Calculated properties

| Crystal | Symmetry | System | Functional | Remark | Result |
|---|---|---|---|---|---|
| hexagonal Ru | P6_3/mmc, #194 | cleavage along a (0001) plane doped with Cu at Ru sites, copper sheet concentration 5.26/nm², equivalent to 1 in every 3 primitive planar cells, neutral supercell, split at an interlayer distance of 2.13 Å | DFT (r2SCAN) | - | cohesive stress at a rigid separation of 2.2 Å 6.45 GPa |
| hexagonal VSi2 | P6_222, #180 | mode I cleavage on (10-11), C40-type, non-planar (corrugated) cut, the halves interpenetrating by 0.03 Å, both faces Si-terminated | DFT (r2SCAN) | r2SCAN probably overstates the clean faces' magnetism; this cut was chosen for its relaxed work, and a flat one may break fewer bonds | cohesive stress at a rigid separation of 0.15 Å 18.4 GPa; cohesive stress at a rigid separation of 0.3 Å 29.3 GPa; cohesive stress at a rigid separation of 0.45 Å 34.5 GPa; cohesive stress at a rigid separation of 0.6 Å 35.9 GPa; cohesive stress at a rigid separation of 0.8 Å 34.0 GPa; cohesive stress at a rigid separation of 1.05 Å 28.6 GPa |
| trigonal SiO2 | P3_121, #152 | mode I cleavage on (01-11), α-quartz prototype, cleavage plane between layers spaced by 0.94 Å, terminating species O on each side | DFT (r2SCAN) | the indices depend on the axes' setting, which may be turned 180° about c from the usual one | cohesive stress at a rigid separation of 0.15 Å 30.1 GPa; cohesive stress at a rigid separation of 0.3 Å 42.4 GPa; cohesive stress at a rigid separation of 0.45 Å 45.4 GPa; cohesive stress at a rigid separation of 0.6 Å 43.7 GPa; cohesive stress at a rigid separation of 0.8 Å 38.3 GPa; cohesive stress at a rigid separation of 1.05 Å 30.4 GPa |
| rhombohedral Bi2Te3 | R-3m, #166 | mode I cleavage on (0001), tetradymite structure, both surfaces Te-terminated, split across an interplanar spacing of 2.97 Å | r²SCAN+rVV10 | - | cohesive stress at a rigid separation of 0.15 Å 0.46 GPa; cohesive stress at a rigid separation of 0.3 Å 0.80 GPa; cohesive stress at a rigid separation of 0.45 Å 1.01 GPa; cohesive stress at a rigid separation of 0.6 Å 1.13 GPa; cohesive stress at a rigid separation of 0.8 Å 1.20 GPa; cohesive stress at a rigid separation of 0.88 Å 1.21 GPa |
| AlN | P63mc | cleavage through a sheet of interstitial Ni in the (10-10) plane, wurtzite structure, 1.62 Ni per nm² or 1 per 4 primitive cells of the plane, neutral cell, cut between atomic planes 1.79 Å apart, with Al and N outermost on both sides | DFT (r2SCAN) | - | cohesive stress at a rigid separation of 0.25 Å 32.7 GPa; cohesive stress at a rigid separation of 0.45 Å 38.3 GPa; cohesive stress at a rigid separation of 0.65 Å 36.9 GPa; cohesive stress at a rigid separation of 0.9 Å 31.4 GPa; cohesive stress at a rigid separation of 1.4 Å 18.7 GPa; cohesive stress at a rigid separation of 2.2 Å 6.63 GPa |
| cubic Ir | Fm-3m, #225 | cleavage along a (111) plane doped with Bi at Ir sites, bismuth sheet concentration 3.91/nm², equivalent to 1 in every 4 primitive planar cells, neutral supercell, split at an interlayer distance of 2.22 Å | DFT (r2SCAN) | - | cohesive stress at a rigid separation of 0.25 Å 26.5 GPa; cohesive stress at a rigid separation of 0.45 Å 30.1 GPa; cohesive stress at a rigid separation of 0.65 Å 27.5 GPa; cohesive stress at a rigid separation of 0.9 Å 21.7 GPa; cohesive stress at a rigid separation of 1.4 Å 11.4 GPa; cohesive stress at a rigid separation of 2.2 Å 3.41 GPa |
| cubic Mo | Im-3m, #229 | cleavage along a (100) plane doped with Te at Mo sites, tellurium sheet concentration 2.52/nm², equivalent to 1 in every 4 primitive planar cells, neutral supercell, split at an interlayer distance of 1.58 Å | DFT (r2SCAN) | r2SCAN probably overstates the clean faces' magnetism | cohesive stress at a rigid separation of 2.2 Å 10.2 GPa |
| orthorhombic ZrSi2 | Cmcm, #63 | mode I cleavage on (001), C49 structure with c < a < b, symmetric mixed termination of Zr and Si, cut through a 1.83 Å interlayer gap | DFT (r2SCAN) | - | cohesive stress at a rigid separation of 0.15 Å 14.9 GPa; cohesive stress at a rigid separation of 0.3 Å 24.4 GPa; cohesive stress at a rigid separation of 0.45 Å 29.3 GPa; cohesive stress at a rigid separation of 0.55 Å 30.2 GPa; cohesive stress at a rigid separation of 0.6 Å 29.9 GPa; cohesive stress at a rigid separation of 0.8 Å 25.2 GPa |
| hexagonal Mg | P6_3/mmc, #194 | mode I cleavage on (0001), cut across the 2.57 Å interlayer gap | DFT (r2SCAN) | - | cohesive stress at a rigid separation of 1.05 Å 6.33 GPa; cohesive stress at a rigid separation of 1.4 Å 4.37 GPa; cohesive stress at a rigid separation of 1.9 Å 2.48 GPa; cohesive stress at a rigid separation of 2.6 Å 1.17 GPa; cohesive stress at a rigid separation of 3.6 Å 0.36 GPa |